tetragonal Ba2RuCdN (space group P4/mmm, #123) by DFT-PBEsol => formation energy from the elements -0.34 eV/atom
monoclinic AuRhS2 (space group P2/c, #13) by PET-OMat-S (machine-learned potential) => formation energy from the elements -0.35 eV/atom
hexagonal Y3CuAg2Sn3 (space group P-62m, #189) by PET-MAD-S 1.6 (machine-learned potential) => formation energy from the elements -0.55 eV/atom
monoclinic SnZrBr6 (space group C2/m, #12) by r2SCAN+D3(BJ) => formation energy from the elements -1.50 eV/atom
GaB3NPAs2 (space group Cm) by LAK => formation energy from the elements -0.02 eV/atom
CsBrF2 (space group R-3m) by PET-MAD-S 1.6 (machine-learned potential) => formation energy from the elements -1.97 eV/atom
Ga3Al5N7As (space group P3m1) by DFT-HSE06 (remark: doubtful: it includes the strain energy of another functional's geometry) => formation energy from the elements -0.93 eV/atom
CoAu2AgIn2 (space group R3m) by DFT-r2SCAN => formation energy from the elements 0.06 eV/atom